Calculated properties

When Zr5In3B [P6_3/mcm, hexagonal] is calculated with phonons alone in PBEsol, at 300 K, the electron λ_mfp(300 K) is 2.7 nm. We ran phonons alone in PBEsol, at 300 K on Th5Sn3B [P63/mcm] and found that its electron λ_mfp(300 K) is 2.5 nm. When ScHfCu4 [P4/mmm, tetragonal] is calculated with phonons alone in PBEsol, at 300 K, the electron λ_mfp(300 K) is 7.6 nm. We ran phonons alone in PBEsol, at 300 K on KBi2 [Fd-3m, cubic] and found that its electron λ_mfp(300 K) is 5.5 nm.